reaction of Ti(OH)₃-NH₂ (a model cluster for the oxidized titanium nitride surface) with H₂O₂ in water that breaks the Ti–N bond without O–O cleavage, microsolvated by 3 extra waters, 1 mol/L etchant, metal binds the entering ligand first | r2SCAN-D4/SMD//B3LYP-D4 (remark: this method missed its lab check; the metal has fewer neighbors than in many solids, so may react far more easily than its film; the metal may hold too few waters; ωB97M-V's barriers on metals are below measured ones) | ΔG‡ at 25 °C (maximum rise in G from the reactants or any prior minimum) 40.8 kJ mol⁻¹ | common logarithm of the transition-state theory (TST) rate per bond per second in 1 molar etchant at 25 °C 5.7
MgO (magnesium oxide), mercury-for-magnesium substitution (Hg_Mg), total spin moment of 2 μB in the +2 charge state and 1 μB in the +1 charge state | r²SCAN (remark: one charge would lose its carrier to a band) | generalized coordinate change ΔQ, charge states +2/+1 1.04 amu^½ Å | maximum atomic displacement between charge states +2 and +1 0.12 Å
V_N near the Si₃N₄/GaN interface on the polar faces of GaN, GaN(0001)/a-Si₃N₄, Ga face, interface 1, distance 3.4 Å into a-Si₃N₄ | TASK (remark: one site in one model; the same calculation in HSE06 missed its lab check) | +1/0 CTL relative to the GaN VBM 2.40 eV | 0/-1 CTL relative to the GaN VBM 2.88 eV
an NbOI2-type monolayer of NbOF2, relaxed from a polar start | LDA (remark: the same calculation in r2SCAN+rVV10 missed its lab check; rough, as the gap is nearly or fully closed; it has no polar well; another form is lower than the polar one) | metal-site polar displacement along the M–O chains 0.007 Å
amorphous indium-gallium oxide (2:1 In:Ga), O atom (bonded to 3 In; 3.11 Å from the defect) at an O vacancy holding one H (charge +1; as H on metal; the missing O was bonded to 2 In and 1 Ga; nearest metals Ga at 1.9 Å, In at 2.1 Å, In at 2.2 Å, In at 3.4 Å and In at 3.6 Å) | LAK on r2SCAN geometries (remark: such values missed their lab check; a learned potential made the glass) | C_Q (e²qQ/h) of ¹⁷O 3.08 MHz
interstitial H in amorphous In-Si oxide (In:Si = 5:1), Fermi level at the conduction band minimum, against ½H2 | HSE06 (remark: a learned potential made the glass; the activation energy is too high, to judge by measurements on In-Ga-Zn oxides) | standard deviation over samples of the lowest formation energy plus long-range migration barrier, charge +1 0.13 eV
the reaction Al(hfac)I2* → Al(hfac)I* + I* on Al/Cu-terminated θ-CuAl2(101), hfac: hexafluoroacetylacetonate | optB88-vdW//rev-vdW-DF2 (remark: the same calculation in rev-vdW-DF2 missed its lab check) | intrinsic activation energy of the surface step, from the adsorbed reactant 0.11 eV | Ea,app (from the gas-phase reactant) -1.95 eV
tetragonal rutile tin dioxide, oxygen self-interstitial (Oᵢ), total spin moment of 1 μB in the +1 charge state and 0 μB in the 0 charge state | HISS | generalized coordinate change ΔQ, charge states +1/0 4.21 amu^½ Å | maximum atomic displacement between charge states +1 and 0 0.29 Å
sellaite (magnesium fluoride), iron interstitial defect (Feᵢ) | r²SCAN | nearest-neighbour Fe–F distance, charge state +3 1.88 Å | nearest-neighbour Fe–F distance, charge state +2 1.87 Å
NbN (P-6m2), In on Nb's site | RPBE on r2SCAN geometries (remark: not checked against measurements) | solution energy of In relative to bulk In and bulk Nb 5.01 eV
amorphous gallium-zinc oxide (1:1 Ga:Zn), Ga atom (bonded to 4 O; 3.70 Å from the defect) at an O vacancy with one H 2.4 Å away (charge -1; as H on metal; the missing O was bonded to 1 Ga and 2 Zn; the metals nearest to the vacant site are Ga at 1.4 Å, Zn at 1.6 Å, Zn at 1.7 Å, Ga at 3.3 Å and Ga at 3.4 Å) | LAK on r2SCAN geometries (remark: such values missed their lab check; a learned potential made the glass; metals trap two of the electrons) | ⁷¹Ga C_Q -11.0 MHz
Ir–cyclo[C(CHCH₃)CHCHCHCH] fragment on the Ir(111) surface carrying 3.9 preadsorbed N atoms per nm², lateral cell area: 1.03 nm² | RPBE//rev-vdW-DF2 (remark: the same calculation in rev-vdW-DF2 missed its lab check on clean surfaces) | formation energy, ΔE_form, using solid Ir, CH₄ gas and H₂ gas as references 9.16 eV | shift in adsorption energy vs. the clean surface (positive if weaker) 0.57 eV
the reaction HCHO* → HCO* + H* on Rh(111) precovered with 1.9 (MeCp) per nm², 1.57 nm² cell | r2SCAN+rVV10//rev-vdW-DF2 (remark: the same calculation in rev-vdW-DF2 missed its lab check on clean surfaces' barriers; the slab's lower magnetic state isn't used; the clean surface's cell may differ in width) | ETS(covered) − ETS(clean), both relative to the gas phase -0.02 eV
wurtzite GaN alloyed with Sr and Hf at 4.17% and 4.17% of the cation sites, respectively, 0 GPa, one Ga₄₄Sr₂Hf₂N₄₈ quasirandom supercell, lowest of the unconstrained ferroelectric switching paths found, 48 formula units | r2SCAN+rVV10 | V/N_cation at the transition state 24.03 Å3 | axial ratio c/a of the saddle-point configuration 1.634 | theoretical bandgap (at the transition state) 1.66 eV
the gas-phase dissociative ionization e⁻ + ZnMe(SiCl3) → Zn(SiCl3)⁺ + CH3 + 2 e⁻ | CCSD(T)//ωB97X-D3(BJ) (remark: not checked against measurements) | 0 K thermochemical threshold energy 10.37 eV
ordered Mg₀.₅Zn₀.₅Se (P-4m2, No. 115), titanium interstitial defect (Tiᵢ), ordered alloy, chemical potentials referenced to the elemental phases | rev-vdW-DF2 with HSE06 band edges (remark: a lower state may be missing; not checked against measurements) | ΔHf (EF = E_VBM + Eg/2) 1.34 eV | ground-state defect charge for EF − EV = Eg/2 2 e